Computed values

compound	system	theory	remark	decadic logarithm of the rate of passage over the barrier (s⁻¹ per empty site) starting from gas at 1 Torr and 100 °C	decadic logarithm of the rate of passage over the barrier (s⁻¹ per empty site) starting from gas at 1 Torr and 200 °C	decadic logarithm of the rate of passage over the barrier (s⁻¹ per empty site) starting from gas at 1 Torr and 300 °C	decadic logarithm of the rate of passage over the barrier (s⁻¹ per empty site) starting from gas at 1 Torr and 400 °C	common logarithm of the rate coefficient in s⁻¹ for reaction from the adsorbed state at T = 100 °C	common logarithm of the rate coefficient in s⁻¹ for reaction from the adsorbed state at T = 200 °C
α-cristobalite SiO2(101) surface with 4.9 single silanol groups/nm²	reaction O-SiH2(NEt2)* + N2H4 → O-SiH2(NHNH2)* + HNEt2 (co-reactant's ligand exchange; following O-H* + SiH2(NEt2)2 → O-SiH2(NEt2)* + HNEt2; the grafted Si is bonded to one O of the surface), 1.63 nm² cell	transition-state theory on rev-vdW-DF2//r²SCAN+rVV10	r2SCAN+rVV10 missed its lab check on barriers; a higher saddle may lie on the way; the products lie above the transition state	0.6	0.4	0.3	0.3	1.9	3.9